Computed values

r²SCAN gives SrCu2As2 [I4/mmm] a share of sunlight that a flat surface absorbs of 52 %, a plasmonic quality −ε1/ε2 at 800 nm of 0.41, a reflectance at 800 nm of 46 %, a transmittance of daylight through a film 10 nm thick of 48 % and a contrast of the reflectance between polarisations at 800 nm of 47 points. r²SCAN gives Sn3Sb2Te3 [Pm-3m] a share of sunlight that a flat surface absorbs of 23 %, a plasmonic quality −ε1/ε2 at 633 nm of 0.55, a reflectance at 633 nm of 73 %, a transmittance of daylight through a film 10 nm thick of 13 %, a contrast of the reflectance between polarisations at 633 nm of 0 points and a mean ε2 of the transitions between bands from 800 to 2500 nm of 71.3. r2SCAN+rVV10 gives BaPb [Cmcm] a share of sunlight that a flat surface absorbs of 56 % and a plasmonic quality −ε1/ε2 at 800 nm of 0.00. r²SCAN predicts that RuIrBe2 [Fm-3m] has a share of sunlight that a flat surface absorbs of 14 %, a plasmonic quality −ε1/ε2 at 633 nm of 5.14, a reflectance at 633 nm of 93 %, a transmittance of daylight through a film 10 nm thick of 46 %, a contrast of the reflectance between polarisations at 633 nm of 0 points and a ratio of the second-greatest to the greatest of the three principal plasma energies of 1. r²SCAN predicts that Hf3AlC2 MAX phase has a share of sunlight that a flat surface absorbs of 49 %, a plasmonic quality −ε1/ε2 at 633 nm of 0.00, a reflectance at 633 nm of 46 %, a transmittance of daylight through a film 10 nm thick of 28 %, a contrast of the reflectance between polarisations at 633 nm of 11 points and a ratio of the second-greatest to the greatest of the three principal plasma energies of 1. r²SCAN predicts that CaCu3Zn2 [P6/mmm] has a share of sunlight that a flat surface absorbs of 22 %, a plasmonic quality −ε1/ε2 at 555 nm of 2.01, a reflectance at 555 nm of 74 %, a transmittance of daylight through a film 10 nm thick of 49 %, a contrast of the reflectance between polarisations at 555 nm of 27 points and a ratio of the second-greatest to the greatest of the three principal plasma energies of 0.68. r²SCAN gives Ba3Al4Ge4 [Immm] a share of sunlight that a flat surface absorbs of 42 %, a plasmonic quality −ε1/ε2 at 300 nm of 0.62, a reflectance at 300 nm of 57 %, a transmittance of daylight through a film 10 nm thick of 22 % and a contrast of the reflectance between polarisations at 300 nm of 12 points. r²SCAN predicts that ThTe4 [I4/mmm] has a share of sunlight that a flat surface absorbs of 42 %, a plasmonic quality −ε1/ε2 at 633 nm of 0.09, a reflectance at 633 nm of 54 % and a transmittance of daylight through a film 10 nm thick of 47 %. r²SCAN gives CaPd2Sn [Fm-3m] a share of sunlight that a flat surface absorbs of 36 %, a plasmonic quality −ε1/ε2 at 633 nm of 0.05, a reflectance at 633 nm of 55 % and a transmittance of daylight through a film 10 nm thick of 37 %. r2SCAN+rVV10 gives InTaSe2 [P-6m2] a share of sunlight that a flat surface absorbs of 53 %, a plasmonic quality −ε1/ε2 at 633 nm of 0.00 and a reflectance at 633 nm of 45 %. r2SCAN+rVV10 gives BaPd2P2 [I4/mmm] a share of sunlight that a flat surface absorbs of 52 %, a plasmonic quality −ε1/ε2 at 633 nm of 0.01, a reflectance at 633 nm of 43 %, a transmittance of daylight through a film 10 nm thick of 46 %, a contrast of the reflectance between polarisations at 633 nm of 16 points and a ratio of the second-greatest to the greatest of the three principal plasma energies of 0.78. r²SCAN gives HfRe [Pm-3m] a share of sunlight that a flat surface absorbs of 36 %, a plasmonic quality −ε1/ε2 at 800 nm of 2.12, a reflectance at 800 nm of 81 % and a transmittance of daylight through a film 10 nm thick of 46 %. r²SCAN predicts that Lu4Pt3 [P4/mmm] has a share of sunlight that a flat surface absorbs of 37 %, a plasmonic quality −ε1/ε2 at 633 nm of 0.72, a reflectance at 633 nm of 65 % and a transmittance of daylight through a film 10 nm thick of 43 %. r²SCAN gives alpha-TiPd a share of sunlight that a flat surface absorbs of 40 %, a plasmonic quality −ε1/ε2 at 633 nm of 0.02, a reflectance at 633 nm of 49 %, a transmittance of daylight through a film 10 nm thick of 29 %, a contrast of the reflectance between polarisations at 633 nm of 9 points and a ratio of the second-greatest to the greatest of the three principal plasma energies of 0.97. r²SCAN gives BaZn2Ge2 [I4/mmm] a share of sunlight that a flat surface absorbs of 47 %, a plasmonic quality −ε1/ε2 at 555 nm of 0.00, a reflectance at 555 nm of 51 %, a transmittance of daylight through a film 10 nm thick of 20 %, a contrast of the reflectance between polarisations at 555 nm of 8 points and a ratio of the second-greatest to the greatest of the three principal plasma energies of 1. r²SCAN predicts that SrAuCd [Pnma] has a share of sunlight that a flat surface absorbs of 36 %, a plasmonic quality −ε1/ε2 at 300 nm of 0.35, a reflectance at 300 nm of 38 % and a transmittance of daylight through a film 10 nm thick of 32 %. r²SCAN predicts that Ti3AlC [Pm-3m] has a share of sunlight that a flat surface absorbs of 50 %, a plasmonic quality −ε1/ε2 at 633 nm of 0.00, a reflectance at 633 nm of 49 %, a contrast of the reflectance between polarisations at 633 nm of 0 points and a ratio of the second-greatest to the greatest of the three principal plasma energies of 1. r²SCAN gives SrMgCd3 [I-4m2] a share of sunlight that a flat surface absorbs of 26 %, a plasmonic quality −ε1/ε2 at 300 nm of 1.13, a reflectance at 300 nm of 60 % and a transmittance of daylight through a film 10 nm thick of 43 %. r²SCAN predicts that MgAuGa [P-62m] has a share of sunlight that a flat surface absorbs of 28 %, a plasmonic quality −ε1/ε2 at 350 nm of 1.11, a reflectance at 350 nm of 69 %, a transmittance of daylight through a film 10 nm thick of 23 % and a contrast of the reflectance between polarisations at 350 nm of 3 points. r2SCAN+rVV10 gives NaBa2Bi3 [I4mm] a share of sunlight that a flat surface absorbs of 47 %, a plasmonic quality −ε1/ε2 at 1064 nm of 3.50, a reflectance at 1064 nm of 72 %, a transmittance of daylight through a film 10 nm thick of 56 % and a contrast of the reflectance between polarisations at 1064 nm of 63 points. r²SCAN predicts that Ca2GaSiC6 [R3m] has a share of sunlight that a flat surface absorbs of 55 %, a plasmonic quality −ε1/ε2 at 800 nm of 0.00, a reflectance at 800 nm of 38 %, a transmittance of daylight through a film 10 nm thick of 47 % and a contrast of the reflectance between polarisations at 800 nm of 21 points. r²SCAN gives Y2Ni2In [Cmmm] a share of sunlight that a flat surface absorbs of 41 %, a plasmonic quality −ε1/ε2 at 300 nm of 0.36, a reflectance at 300 nm of 50 % and a transmittance of daylight through a film 10 nm thick of 30 %. r²SCAN predicts that SrPd [Pm-3m] has a share of sunlight that a flat surface absorbs of 42 %, a plasmonic quality −ε1/ε2 at 633 nm of 0.49, a reflectance at 633 nm of 61 %, a transmittance of daylight through a film 10 nm thick of 35 %, a contrast of the reflectance between polarisations at 633 nm of 0 points and a ratio of the second-greatest to the greatest of the three principal plasma energies of 1. r²SCAN gives Ni3Zn2Si4 [P-3m1] a share of sunlight that a flat surface absorbs of 32 %, a plasmonic quality −ε1/ε2 at 633 nm of 0.62, a reflectance at 633 nm of 52 %, a transmittance of daylight through a film 10 nm thick of 46 %, a contrast of the reflectance between polarisations at 633 nm of 6 points and a ratio of the second-greatest to the greatest of the three principal plasma energies of 1.